DFT results

Calculations on VHf$_{3}$NbC$_{5}$ (010) (space group Imm2) (6.7 Å film) with r2SCAN yield a computed bandgap of 0.00 eV.

With r2SCAN, we obtain for Mg$_{2}$Cd$_{2}$HgSeTe$_{4}$ (space group C2) an average distance d$_{avg}$ from Cd to the 4 nearest atoms of 2.799 Å and an average distance d$_{avg}$ from Mg to the 4 nearest atoms of 2.741 Å.